DFT results

Crystal	System	Theory	Remark	Change in the vacuum energy level from the adsorbate-free to the adsorbate-covered surface [eV]
dehydrated a-SiO2 surface carrying free OH groups (1.4 per nm²) alongside strained, exposed Si atoms	intact adsorbed BuNH2, at a coverage of 0.69/nm²	r2SCAN on r2SCAN+rVV10 geometries	one small patch, and a learned potential made the glass; the surface is metastable, as it has a lower form	-1.04